When monoclinic Ca4YbO10B3 (Cm) is calculated with r²SCAN shifted to the HSE06 gap, the refractive index n (λ → ∞) is 1.63, the ion-clamped dielectric constant is 2.65, the n at 589 nm is 1.64, the Δn (long-wavelength limit) is 0.022, the optical anisotropy Δn (589 nm) is 0.021 and the V-number is 86.
When triclinic CsC4O3N2H4I (P-1) is calculated with r²SCAN shifted to the HSE06 gap, the refractive index n (λ → ∞) is 1.68, the ion-clamped dielectric constant is 2.82, the n at 589 nm is 1.71, the Δn (long-wavelength limit) is 0.204, the optical anisotropy Δn (589 nm) is 0.221 and the V-number is 29.
When tetragonal PaCs2OI5 (I4mm) is calculated with r²SCAN shifted to the HSE06 gap + spin-orbit coupling, the refractive index n (λ → ∞) is 1.90, the ion-clamped dielectric constant is 3.61, the n at 589 nm is 1.97, the Δn (long-wavelength limit) is 0.016, the optical anisotropy Δn (589 nm) is 0.021 and the V-number is 16.
We ran r²SCAN shifted to the HSE06 gap on monoclinic Y15LaO24 (C2) and found that its refractive index n (λ → ∞) is 1.89, its ion-clamped dielectric constant is 3.58, its n at 589 nm is 1.92, its Δn (long-wavelength limit) is 0.002, its optical anisotropy Δn (589 nm) is 0.002 and its V-number is 43.
When monoclinic YBaBO4 (P2_1/m) is calculated with r²SCAN shifted to the HSE06 gap, the refractive index n (λ → ∞) is 1.87, the ion-clamped dielectric constant is 3.48, the n at 589 nm is 1.89, the Δn (long-wavelength limit) is 0.029, the optical anisotropy Δn (589 nm) is 0.029 and the V-number is 54.
We ran r²SCAN+rVV10 shifted to the HSE06 gap on triclinic TlS3Br (P-1) and found that its refractive index n (λ → ∞) is 2.31, its ion-clamped dielectric constant is 5.33, its n at 589 nm is 2.47, its Δn (long-wavelength limit) is 0.349, its optical anisotropy Δn (589 nm) is 0.425 and its direct absorption onset at α = 1 μm⁻¹ is 2.72 eV.
We ran r²SCAN+rVV10 shifted to the HSE06 gap on hexagonal MoWSe4 (P-6m2) and found that its refractive index n (λ → ∞) is 3.53, its ion-clamped dielectric constant is 12.4, its n at 589 nm is 4.26, its Δn (long-wavelength limit) is 0.716, its optical anisotropy Δn (589 nm) is 1.337 and its direct absorption onset at α = 1 μm⁻¹ is 1.87 eV.
When monoclinic Rb2H2P2O6·2H2O (P2_1/c) is calculated with r²SCAN shifted to the HSE06 gap, the refractive index n (λ → ∞) is 1.54, the ion-clamped dielectric constant is 2.38, the n at 589 nm is 1.55, the Δn (long-wavelength limit) is 0.028, the optical anisotropy Δn (589 nm) is 0.030 and the V-number is 65.
We ran r²SCAN shifted to the HSE06 gap on monoclinic RuCaF5 (P2_1/c) and found that its refractive index n (λ → ∞) is 1.59, its ion-clamped dielectric constant is 2.52, its n at 589 nm is 1.62, its Δn (long-wavelength limit) is 0.056, its optical anisotropy Δn (589 nm) is 0.086 and its V-number is 24.
When monoclinic Sc2LaRb3Se6 (C2/m) is calculated with r²SCAN+rVV10 shifted to the HSE06 gap, the refractive index n (λ → ∞) is 2.33, the ion-clamped dielectric constant is 5.44, the n at 589 nm is 2.52, the Δn (long-wavelength limit) is 0.136, the optical anisotropy Δn (589 nm) is 0.201 and the V-number is 8.5.
We ran r²SCAN+U shifted to the HSE06 gap on orthorhombic Cr2MnTeO8 (Cmmm) and found that its refractive index n (λ → ∞) is 2.34, its ion-clamped dielectric constant is 5.48, its n at 589 nm is 2.55, its Δn (long-wavelength limit) is 0.171, its optical anisotropy Δn (589 nm) is 0.206 and its direct absorption onset at α = 1 μm⁻¹ is 2.12 eV.
When monoclinic copper metaphosphate (C2/c) is calculated with r²SCAN shifted to the HSE06 gap, the refractive index n (λ → ∞) is 1.61, the ion-clamped dielectric constant is 2.61, the n at 589 nm is 1.63, the Δn (long-wavelength limit) is 0.086, the optical anisotropy Δn (589 nm) is 0.096 and the V-number is 60.